With r2SCAN+U, we obtain for BaCu2V2O8 (P-1) an unsigned quadrupole coupling constant (QCC) of Cu of 92.4 MHz, a maximum copper nuclear quadrupole resonance (NQR) frequency of 46.3 MHz, an EFG tensor eigenvalue Vzz for V of 1.63 ×10²¹ V/m², an EFG asymmetry (V) of 0.75, an unsigned quadrupole coupling constant (QCC) of V of 2.06 MHz and a maximum vanadium nuclear quadrupole resonance (NQR) frequency of 0.414 MHz.
Calculations on Y2PS (R-3m) with r²SCAN yield an unsigned quadrupole coupling constant (QCC) of S of 1.28 MHz and a maximum sulfur nuclear quadrupole resonance (NQR) frequency of 0.639 MHz.
With r²SCAN, we obtain for Sc2ZrCuO (P4/mmm) an unsigned quadrupole coupling constant (QCC) of Zr of 9.50 MHz, a maximum zirconium nuclear quadrupole resonance (NQR) frequency of 2.85 MHz, an EFG tensor eigenvalue Vzz for Cu of 2.17 ×10²¹ V/m², an EFG asymmetry (Cu) of 0.00, an unsigned quadrupole coupling constant (QCC) of Cu of 11.5 MHz and a maximum copper nuclear quadrupole resonance (NQR) frequency of 5.76 MHz.
With r2SCAN+U, we obtain for LaVF5 (C2/c) an unsigned quadrupole coupling constant (QCC) of V of 3.78 MHz and a maximum vanadium nuclear quadrupole resonance (NQR) frequency of 0.791 MHz.